Compound	System	Functional	Remark	Result
Ru(OH)F4(ads) → RuF4(ads) + OH(ads) on Ru(0001)	-	harmonic transition-state theory on optB88-vdW//rev-vdW-DF2	the same calculation in rev-vdW-DF2 missed its lab check on barriers	log10 of the rate constant of the forward reaction in s⁻¹ at 200 °C 9.5; log10 of the rate constant of the forward reaction in s⁻¹ at 300 °C 10.1; log10 of the rate constant of the forward reaction in s⁻¹ at 400 °C 10.6; log10 of the reverse rate coefficient in s⁻¹ per surface site at 300 °C, for unit coverages of the reacting species 7.1
the reaction C2H5* → CH3CH* + H* on Mo/N-terminated β-Mo2N(001)	-	harmonic transition-state theory on rev-vdW-DF2	this method missed its lab check on barriers	log10 of the rate constant of the forward reaction in s⁻¹ at 200 °C 7.9; log10 of the rate constant of the forward reaction in s⁻¹ at 300 °C 8.8; log10 of the rate constant of the forward reaction in s⁻¹ at 400 °C 9.4; log10 of the reverse rate coefficient in s⁻¹ per surface site at 300 °C, for unit coverages of the reacting species 5.5
the reaction IrH(PF3)2* → Ir(PF3)2* + H* on Si-terminated IrSi(011) (axes b < a < c)	-	harmonic transition-state theory on r2SCAN+rVV10//rev-vdW-DF2	the same calculation in rev-vdW-DF2 missed its lab check on barriers	log10 of the rate constant of the forward reaction in s⁻¹ at 200 °C 7.5; log10 of the rate constant of the forward reaction in s⁻¹ at 300 °C 8.5; log10 of the rate constant of the forward reaction in s⁻¹ at 400 °C 9.2; log10 of the reverse rate coefficient in s⁻¹ per surface site at 300 °C, for unit coverages of the reacting species 8.0
breakup of surface-bound CHC into adsorbed CH and a C adatom on the ruthenium/silicon-terminated (110) face of RuSi with the CsCl crystal structure	-	harmonic transition-state theory on rev-vdW-DF2	this method missed its lab check on barriers; a much lower path may exist	log10 of the rate constant of the forward reaction in s⁻¹ at 200 °C -3.0; log10 of the rate constant of the forward reaction in s⁻¹ at 300 °C -0.3; log10 of the rate constant of the forward reaction in s⁻¹ at 400 °C 1.6; log10 of the reverse rate coefficient in s⁻¹ per surface site at 300 °C, for unit coverages of the reacting species 4.2
acac loss from adsorbed IrO(acac), giving IrO* + acac*, on Ir(211)	acac: acetylacetonate	harmonic transition-state theory on rev-vdW-DF2	this method missed its lab check on barriers; the barrier may be too low, as DFT didn't follow the whole path	log10 of the rate constant of the forward reaction in s⁻¹ at 200 °C 6.9; log10 of the rate constant of the forward reaction in s⁻¹ at 300 °C 7.9; log10 of the rate constant of the forward reaction in s⁻¹ at 400 °C 8.6; log10 of the reverse rate coefficient in s⁻¹ per surface site at 300 °C, for unit coverages of the reacting species 1.8
Pt(CH3)3(ads) → Pt(CH3)2(ads) + CH3(ads) on PtSi(011) with Si termination, axes b < a < c	-	harmonic transition-state theory on rev-vdW-DF2	this method missed its lab check on barriers; no saddle was found on the path	log10 of the rate constant of the forward reaction in s⁻¹ at 200 °C 13.0; log10 of the rate constant of the forward reaction in s⁻¹ at 300 °C 13.1; log10 of the rate constant of the forward reaction in s⁻¹ at 400 °C 13.1
reaction Cu(hfac)2* → Cu(hfac)* + hfac* on Al-terminated θ-CuAl2(001)	hfac: hexafluoroacetylacetonate	harmonic transition-state theory on r2SCAN+rVV10//rev-vdW-DF2	the same calculation in rev-vdW-DF2 missed its lab check on barriers; it probably has a faster way to split	log10 of the rate constant of the forward reaction in s⁻¹ at 200 °C 6.5; log10 of the rate constant of the forward reaction in s⁻¹ at 300 °C 7.5; log10 of the rate constant of the forward reaction in s⁻¹ at 400 °C 8.2; log10 of the reactive sticking probability at 300 °C 0.0
surface reaction MoOCl3* + Al* ⟶ MoOCl2* + AlCl* on the Mo(110) slab	-	harmonic transition-state theory on RPBE//rev-vdW-DF2	the saddle is mainly another motion than the bond's breaking; further bonds break past the saddle	200 °C forward rate constant per site at unit coverages, log10(k/s⁻¹) 7.8; 300 °C forward rate constant per site at unit coverages, log10(k/s⁻¹) 8.7; 400 °C forward rate constant per site at unit coverages, log10(k/s⁻¹) 9.4; log10 of the reverse rate coefficient in s⁻¹ per surface site at 300 °C, for unit coverages of the reacting species 2.2
reaction Rh(acac)(CO)2* → Rh(CH3C(O)CHC(CH2)O)(CO)2* + H* on Rh(111) precovered with 5.1 H per nm²	1.57 nm² cell, acac: acetylacetonate	harmonic transition-state theory on r2SCAN+rVV10//rev-vdW-DF2	the same calculation in rev-vdW-DF2 missed its lab check on clean surfaces' barriers; the slab's lower magnetic state isn't used; may be too fast, as any rise to the separated fragments isn't counted	log10 of the rate constant of the forward reaction in s⁻¹ at 200 °C 10.6; log10 of the rate constant of the forward reaction in s⁻¹ at 300 °C 10.9; log10 of the rate constant of the forward reaction in s⁻¹ at 400 °C 11.1; log10 of the probability of reaction per impinging gas molecule at 300 °C, provided the layer does not block it 0.0
surface reaction CHOH(a) → CH(a) + OH(a) on Si-terminated MnP-structured RhSi(011) (axes b < a < c)	-	harmonic transition-state theory on RPBE//rev-vdW-DF2	-	log10 of the rate constant of the forward reaction in s⁻¹ at 200 °C 6.6; log10 of the rate constant of the forward reaction in s⁻¹ at 300 °C 7.6; log10 of the rate constant of the forward reaction in s⁻¹ at 400 °C 8.4; log10 of the reverse rate coefficient in s⁻¹ per surface site at 300 °C, for unit coverages of the reacting species -0.5
the reaction TiF* → Ti* + F* on Si-terminated C49-TiSi2(021) (axes a < c < b)	-	harmonic transition-state theory on RPBE//rev-vdW-DF2	-	log10 of the rate constant of the forward reaction in s⁻¹ at 200 °C 1.2; log10 of the rate constant of the forward reaction in s⁻¹ at 300 °C 3.1; log10 of the rate constant of the forward reaction in s⁻¹ at 400 °C 4.5; log10 of the reverse rate coefficient in s⁻¹ per surface site at 300 °C, for unit coverages of the reacting species 13.0
SiF2I2* → SiFI2* + F* on Ni/Si-terminated NiSi(111)	-	harmonic transition-state theory on rev-vdW-DF2	this method missed its lab check on barriers; only an estimate, as no saddle converged	log10 of the rate constant of the forward reaction in s⁻¹ at 200 °C 2.0; log10 of the rate constant of the forward reaction in s⁻¹ at 300 °C 3.9; log10 of the rate constant of the forward reaction in s⁻¹ at 400 °C 5.2; log10 of the reverse rate coefficient in s⁻¹ per surface site at 300 °C, for unit coverages of the reacting species -8.9; log10 of the reactive sticking probability at 300 °C -8.6
surface reaction RuCl4(ads) + AlH2(ads) → AlH2Cl(ads) + RuCl3(ads) on Al-terminated RuAl(100)	-	harmonic transition-state theory on r2SCAN+rVV10//rev-vdW-DF2	the same calculation in rev-vdW-DF2 missed its lab check on barriers	200 °C forward rate constant per site at unit coverages, log10(k/s⁻¹) 4.6; 300 °C forward rate constant per site at unit coverages, log10(k/s⁻¹) 6.1; 400 °C forward rate constant per site at unit coverages, log10(k/s⁻¹) 7.1
the reaction CH* → C* + H* on Si-terminated NbSi2(10-12)	-	harmonic transition-state theory on rev-vdW-DF2	this method missed its lab check on barriers	log10 of the rate constant of the forward reaction in s⁻¹ at 200 °C -1.7; log10 of the rate constant of the forward reaction in s⁻¹ at 300 °C 0.9; log10 of the rate constant of the forward reaction in s⁻¹ at 400 °C 2.7; log10 of the reverse rate coefficient in s⁻¹ per surface site at 300 °C, for unit coverages of the reacting species 5.0
CH3C(CH)NCCHN* → CH3C(CH)NC* + HCN* on Co/Si-terminated CoSi(100)	-	harmonic transition-state theory on RPBE//rev-vdW-DF2	-	log10 of the rate constant of the forward reaction in s⁻¹ at 200 °C 2.7; log10 of the rate constant of the forward reaction in s⁻¹ at 300 °C 4.6; log10 of the rate constant of the forward reaction in s⁻¹ at 400 °C 6.0; log10 of the reverse rate coefficient in s⁻¹ per surface site at 300 °C, for unit coverages of the reacting species 2.8
reaction W((CH3)3CN)2(CH3NCH2)(N(CH3)2)* → W((CH3)3CN)2(N(CH3)2)* + CH3NCH2* on Si-terminated tetragonal WSi2(112)	-	harmonic transition-state theory on rev-vdW-DF2	this method missed its lab check on barriers; the barrier may be too low, as DFT didn't follow the whole path	log10 of the rate constant of the forward reaction in s⁻¹ at 200 °C 8.7; log10 of the rate constant of the forward reaction in s⁻¹ at 300 °C 9.5; log10 of the rate constant of the forward reaction in s⁻¹ at 400 °C 10.1
the reaction Al(N(CH3)3)* → Al* + N(CH3)3* on Al/Co-terminated CoAl(110)	-	harmonic transition-state theory on RPBE//rev-vdW-DF2	-	log10 of the rate constant of the forward reaction in s⁻¹ at 200 °C 2.9; log10 of the rate constant of the forward reaction in s⁻¹ at 300 °C 4.8; log10 of the rate constant of the forward reaction in s⁻¹ at 400 °C 6.1; log10 of the reverse rate coefficient in s⁻¹ per surface site at 300 °C, for unit coverages of the reacting species 12.1
reaction MoH2Cp2* + H* → MoHCp2* + H2* on Si-terminated tetragonal MoSi2(112)	-	harmonic transition-state theory on optB88-vdW//rev-vdW-DF2	the same calculation in rev-vdW-DF2 missed its lab check on barriers	200 °C forward rate constant per site at unit coverages, log10(k/s⁻¹) 2.9; 300 °C forward rate constant per site at unit coverages, log10(k/s⁻¹) 4.6; 400 °C forward rate constant per site at unit coverages, log10(k/s⁻¹) 5.8; log10 of the reverse rate coefficient in s⁻¹ per surface site at 300 °C, for unit coverages of the reacting species 1.9
surface reaction SiH2I2(a) → SiHI2(a) + H(a) on the Si termination of HfSi(210) (unit cell axes b < c < a)	-	harmonic transition-state theory on r2SCAN+rVV10//rev-vdW-DF2	the same calculation in rev-vdW-DF2 missed its lab check on barriers; it probably has a faster way to split	log10 of the rate constant of the forward reaction in s⁻¹ at 200 °C 11.1; log10 of the rate constant of the forward reaction in s⁻¹ at 300 °C 11.4; log10 of the rate constant of the forward reaction in s⁻¹ at 400 °C 11.7; log10 of the reactive sticking probability at 300 °C 0.0
the reaction AlCpCl* → Al(Cp)* + Cl* on Al/Ni-terminated NiAl(110)	-	harmonic transition-state theory on optB88-vdW//rev-vdW-DF2	the same calculation in rev-vdW-DF2 missed its lab check on barriers	log10 of the rate constant of the forward reaction in s⁻¹ at 200 °C 10.4; log10 of the rate constant of the forward reaction in s⁻¹ at 300 °C 10.8; log10 of the rate constant of the forward reaction in s⁻¹ at 400 °C 11.0; log10 of the reverse rate coefficient in s⁻¹ per surface site at 300 °C, for unit coverages of the reacting species 12.1
the reaction Ta(CO)* → Ta* + CO* on N-terminated ε-TaN(10-11)	-	harmonic transition-state theory on RPBE//rev-vdW-DF2	-	log10 of the rate constant of the forward reaction in s⁻¹ at 200 °C 1.8; log10 of the rate constant of the forward reaction in s⁻¹ at 300 °C 3.9; log10 of the rate constant of the forward reaction in s⁻¹ at 400 °C 5.4
N2* -> 2 N* on Si-terminated CoSi2(111)	-	harmonic transition-state theory on r2SCAN+rVV10//rev-vdW-DF2	the same calculation in rev-vdW-DF2 missed its lab check on barriers; the surface itself rearranges; a much lower path may exist	log10 of the rate constant of the forward reaction in s⁻¹ at 200 °C -13.2; log10 of the rate constant of the forward reaction in s⁻¹ at 300 °C -9.4; log10 of the rate constant of the forward reaction in s⁻¹ at 400 °C -6.7; log10 of the reverse rate coefficient in s⁻¹ per surface site at 300 °C, for unit coverages of the reacting species 0.1; log10 of the reactive sticking probability at 300 °C -21.7
loss of one H from AlH2(N(CH3)3)* to form AlH(N(CH3)3)* and H* on cobalt (0001)	-	harmonic transition-state theory on optB88-vdW//rev-vdW-DF2	the same calculation in rev-vdW-DF2 missed its lab check on barriers	log10 of the rate constant of the forward reaction in s⁻¹ at 200 °C 13.0; log10 of the rate constant of the forward reaction in s⁻¹ at 300 °C 13.1; log10 of the rate constant of the forward reaction in s⁻¹ at 400 °C 13.1; log10 of the reverse rate coefficient in s⁻¹ per surface site at 300 °C, for unit coverages of the reacting species 12.2